First-principles data

r2SCAN+rVV10 gives the (10-11) surface of VNi6Ge6 in P6/mmm (3.8 Å film) a density of states within about 0.2 eV of the Fermi energy of 0.655 states/eV per atom, an electron spin polarization in an energy window around E_F of 10.33 % and a largest single-site spin moment (m_max) of 2.540 μ_B.
r²SCAN predicts that O substituting for F (next to 1 Al) in Na2MgAlF7 in Imma (1 in 28) has a total spin moment m_s of the cell of 1 μ_B and a largest single-site spin moment (m_max) of 0.814 μ_B.
GGA-PBEsol gives the AgInSeTe (11-20) surface in R3m, #160 (4.4 Å slab) a surface energy of 0.18 J m⁻².
r²SCAN predicts that Li2RaSnSe4 in I-42m has a mean atomic volume of 28.3 Å^3/atom.